Simulation summary

formula	symmetry	method	mean atomic volume [Å^3/atom]
YNi4SnAl2	C2/m	HSE06	15.4